Computed values

tetragonal Ti$_{4}$CuBi$_{2}$(101) surface (space group I4/mcm), 10.9 Å film / hybrid DFT (HSE06) / work function: 3.72 eV
Pd5Au7, (100) film, about 13 Å thick ({10-12} on the underlying hexagonal axes), with Ni for the outermost Au / HISS / computed band gap: 0.00 eV
hexagonal Zr$_{6}$GeSb$_{2}$(10$\bar{1}$0) surface (space group P$\bar{6}$2m), 13.0 Å film / r2SCAN+SOC (remark: doubtful: it includes the strain energy of another functional's geometry) / surface energy: 1.58 J/m2
TeSe$_{2}$, atomically thin sheet / DFT-LDA / ionization potential: 5.29 eV
YRh2Ga2, (100) film, about 8 Å thick (on the ordered crystal's own axes), with Ge for the outermost Ga / OFR2 / work function: 4.10 eV
hexagonal NpB$_{2}$ (space group P6/mmm), neutral B monovacancy (VB), 24-atom cell, B-rich / DFT-LDA / formation energy: 3.31 eV
monoclinic Sc$_{5}$GaN$_{6}$(010) surface (space group C2/m), 14.1 Å film / hybrid DFT (HSE06) / ionization potential: 3.89 eV
rhombohedral Rh$_{2}$NiAl$_{4}$ (space group R$\bar{3}$m) / r2SCAN+rVV10 / density of states within about 0.4 eV of the Fermi level: 0.303 states/eV per atom